r²SCAN+rVV10 predicts that the band of the Si-O stretch of OH bonded to Si (mixed with the bend of OH bonded to Si; motion of the slab's own bonds; 4 modes per cell) at the reacting site before the step O-H* + SiH2I2 → O-SiH2I* + HI on OH-terminated α-cristobalite SiO2(101) with 4.9 single Si-OH groups per nm² (1.6 nm² cell) (remark: such values missed their lab check in r2SCAN+rVV10) has a harmonic frequency ω of the band's lowest-frequency mode of 891 cm^-1 and a highest harmonic frequency in the band of 952 cm^-1.